Calculated properties

Formula; Space group; Case; Functional; Frequency below which heat is carried (50%) [cm-1]; Frequency below which heat is carried (90%) [cm-1]
Rb1 Tb1 Te3 Zn1; Cmcm; evaluated at temperature T = 300 K; r2SCAN+rVV10; 33; 83
double perovskite Ba2HoRuO6; -; evaluated at temperature T = 600 K; r2SCAN; 78; 201
Cu3TeS3Cl; R3m; at 300 K; r2SCAN; 27; 80
Ruddlesden-Popper Ba2ZrO4; I4/mmm; evaluated at temperature T = 300 K; r2SCAN; 71; 312
CaRh2O4; Fd-3m; at 300 K; r2SCAN; 74; 202
Ca3 P4 Zn2; C2/m; evaluated at temperature T = 600 K; r2SCAN; 66; 168
β-SbO2; -; evaluated at temperature T = 600 K; r2SCAN; 59; 233
N2 Si1; Pa-3; evaluated at temperature T = 600 K; r2SCAN; 313; 601
In2 S3 Te1 Zn1; P2/m; evaluated at temperature T = 600 K; r2SCAN+rVV10; 35; 75
Bi1 Ca2 O6 V1; Cmc21; evaluated at temperature T = 300 K; r2SCAN; 45; 337
ordered TiGe0.25Si1.75; I212121; evaluated at temperature T = 300 K; r2SCAN; 83; 219
Cu2 O3; Fdd2; evaluated at temperature T = 300 K; r2SCAN; 84; 168
Mg4MnO5; C2/m; at 300 K; r2SCAN+U; 107; 333
Ga2 In1 N3; Cc; evaluated at temperature T = 600 K; r2SCAN; 82; 204
Ho1 Li1 O12 P4; C2/c; evaluated at temperature T = 300 K; r2SCAN; 53; 192
ordered CuGaTe0.5S1.5; C2; evaluated at temperature T = 300 K; r2SCAN; 36; 61